Calculated properties

Cs4RbCuO2Te (P4/mmm), +3.38% shear strain between [110] and [001]
functional: DFT-HSE06
avg. NN distance rNN: 2.687 Å
shortest center-to-vertex distance in the Cu coordination polyhedron: 1.799 Å
maximum first-shell Cu–neighbour separation r_max: 1.799 Å

Al2Ga3N2As3 (#119), on the lattice of Ga3Al2N2P3
functional: DFT-r2SCAN
avg. NN distance rNN: 2.126 Å
average nearest-neighbor distance at the 4-coordinate As site: 2.328 Å

Ti3C2N (#164), on the lattice of Zr3C2N
functional: DFT-PBEsol
avg. NN distance rNN: 2.292 Å
average nearest-neighbor distance at the 6-coordinate Ti site: 2.318 Å

BaS2 (#140), on the lattice of SrS2
functional: DFT-r2SCAN
avg. NN distance rNN: 2.414 Å
average nearest-neighbor distance at the 8-coordinate Ba site: 3.110 Å

PtFe (#123), on the lattice of TaPt
functional: DFT-PBEsol
avg. NN distance rNN: 2.790 Å
average nearest-neighbor distance at the 12-coordinate Fe site: 2.822 Å

zircon-type VBiO4, +2.25% biaxial strain in the (001) plane, other dimensions held
functional: DFT-HSE06
avg. NN distance rNN: 1.836 Å
shortest center-to-vertex distance in the V coordination polyhedron: 1.709 Å
maximum first-shell V–neighbour separation r_max: 1.709 Å

Sn2Pb3MgSe6 (#156), +5.4% shear strain between [11-20] and [1-100]
functional: DFT-r2SCAN
remark: doubtful: the cells may differ in a second way, such as a distortion that only some of them made, so their differences needn't come from the stated change
avg. NN distance rNN: 2.882 Å
maximum first-shell Mg–neighbour separation r_max: 3.149 Å

ordered Mg0.5Cd0.25Zn0.25Te (#25), +3.38% shear strain between [010] and [100]
functional: DFT-r2SCAN
avg. NN distance rNN: 2.732 Å
shortest center-to-vertex distance in the Te coordination polyhedron: 2.662 Å
maximum first-shell Te–neighbour separation r_max: 2.844 Å

HfO2 (Pa-3), on the lattice of RuO2
functional: DFT-r2SCAN
avg. NN distance rNN: 1.977 Å
average nearest-neighbor distance at the 6-coordinate Hf site: 1.977 Å

ordered HgS0.25Se0.25Te0.5 (#121), +2.4% uniaxial strain along [110], other dimensions held
functional: DFT-r2SCAN
avg. NN distance rNN: 2.691 Å
shortest center-to-vertex distance in the Hg coordination polyhedron: 2.625 Å
maximum first-shell Hg–neighbour separation r_max: 2.838 Å

SnHgK2Se4 (#121), +3% biaxial strain in the (001) plane, other dimensions held
functional: DFT-HSE06
avg. NN distance rNN: 2.818 Å
shortest center-to-vertex distance in the Hg coordination polyhedron: 2.733 Å
maximum first-shell Hg–neighbour separation r_max: 2.733 Å

ZnBeS2 (#115), +3% biaxial strain in the (001) plane, other dimensions held
functional: DFT-r2SCAN
avg. NN distance rNN: 2.230 Å
shortest center-to-vertex distance in the Zn coordination polyhedron: 2.347 Å
maximum first-shell Zn–neighbour separation r_max: 2.347 Å

Mg2CdZn2S5 (I-4m2), +3% biaxial strain in the (001) plane, other dimensions held
functional: DFT-r2SCAN
avg. NN distance rNN: 2.455 Å
shortest center-to-vertex distance in the Cd coordination polyhedron: 2.572 Å
maximum first-shell Cd–neighbour separation r_max: 2.572 Å

ordered CdS0.25Se0.5Te0.25 (#121), on the lattice of Hg4SSe2Te
functional: DFT-r2SCAN
avg. NN distance rNN: 2.634 Å
average nearest-neighbor distance at the 4-coordinate Cd site: 2.694 Å

ordered SnCdS0.5Se1.5 (#160), on the lattice of Sn2Ge2SSe3
functional: DFT-r2SCAN
avg. NN distance rNN: 2.781 Å
average nearest-neighbor distance at the 6-coordinate Cd site: 2.879 Å

SnCuHf (#186), +2% uniaxial strain along [1-100], other dimensions held
functional: DFT-r2SCAN
avg. NN distance rNN: 2.694 Å
shortest center-to-vertex distance in the Sn coordination polyhedron: 2.628 Å
maximum first-shell Sn–neighbour separation r_max: 3.091 Å

Ta2O5 (Fdd2), on the lattice of V2O5
functional: DFT-PBEsol
remark: doubtful
avg. NN distance rNN: 1.872 Å

GaBAs2 (#160), +1% biaxial strain in the (10-10) plane, other dimensions held
functional: DFT-r2SCAN
avg. NN distance rNN: 2.189 Å
shortest center-to-vertex distance in the B coordination polyhedron: 2.083 Å
maximum first-shell B–neighbour separation r_max: 2.251 Å

GeS2 (#43), +3% shear strain between [001] and [010]
functional: DFT-r2SCAN
avg. NN distance rNN: 2.226 Å
shortest center-to-vertex distance in the S coordination polyhedron: 2.220 Å
maximum first-shell S–neighbour separation r_max: 2.233 Å

Mo4InC2As (P-6m2), on the lattice of V4InC2As
functional: DFT-r2SCAN
avg. NN distance rNN: 2.218 Å
average nearest-neighbor distance at the 3-coordinate Mo site: 2.074 Å

HfZr2Cu (P4/mmm), +1.6% biaxial strain in the (001) plane, other dimensions held
functional: DFT-r2SCAN
avg. NN distance rNN: 2.955 Å
shortest center-to-vertex distance in the Cu coordination polyhedron: 2.883 Å
maximum first-shell Cu–neighbour separation r_max: 3.222 Å

MnGeN2 (#194), on the lattice of CoGeN2
functional: DFT-PBEsol
avg. NN distance rNN: 1.879 Å
average nearest-neighbor distance at the 6-coordinate Mn site: 1.923 Å

AlScSr2O6 (#225), on the lattice of Sr2TiAlO6
functional: DFT-r2SCAN
avg. NN distance rNN: 2.030 Å
average nearest-neighbor distance at the 6-coordinate Sc site: 2.023 Å

Al2GaAs3 (#21), on the lattice of GaAl2P3
functional: DFT-r2SCAN
avg. NN distance rNN: 2.368 Å
average nearest-neighbor distance at the 4-coordinate As site: 2.369 Å

NbAsP (#129), on the lattice of HfAsP
functional: DFT-PBEsol
avg. NN distance rNN: 2.642 Å
average nearest-neighbor distance at the 9-coordinate Nb site: 2.727 Å

PdNi2Al (P4/mmm), -1.5% uniaxial strain along [001], other dimensions held
functional: DFT-r2SCAN
avg. NN distance rNN: 2.561 Å
shortest center-to-vertex distance in the Al coordination polyhedron: 2.561 Å
maximum first-shell Al–neighbour separation r_max: 2.577 Å

pyrite-type PtSb2, -2.25% biaxial strain in the (001) plane, other dimensions held
functional: DFT-r2SCAN
avg. NN distance rNN: 2.649 Å
shortest center-to-vertex distance in the Sb coordination polyhedron: 2.649 Å
maximum first-shell Sb–neighbour separation r_max: 2.772 Å

Ag4NiRh (#47), on the lattice of RhPdAg4
functional: DFT-PBEsol
avg. NN distance rNN: 2.742 Å
average nearest-neighbor distance at the 12-coordinate Ni site: 2.786 Å

CuBa2O4 (#139), on the lattice of Ba2AgO4
functional: DFT-r2SCAN
avg. NN distance rNN: 2.194 Å
average nearest-neighbor distance at the 6-coordinate Cu site: 2.018 Å

ordered Sn0.5Si0.5HfO4 (#65), on the lattice of SnGe2SiO8
functional: DFT-r2SCAN
avg. NN distance rNN: 1.817 Å
average nearest-neighbor distance at the 6-coordinate Hf site: 1.975 Å

ScGe2 (#63), +3.6% uniaxial strain along [001], other dimensions held
functional: DFT-r2SCAN
avg. NN distance rNN: 2.728 Å
shortest center-to-vertex distance in the Ge coordination polyhedron: 2.581 Å
maximum first-shell Ge–neighbour separation r_max: 3.071 Å

H (#205)
functional: HSE06+D3
avg. NN distance rNN: 0.745 Å
shortest center-to-vertex distance in the H coordination polyhedron: 0.745 Å
maximum first-shell H–neighbour separation r_max: 0.745 Å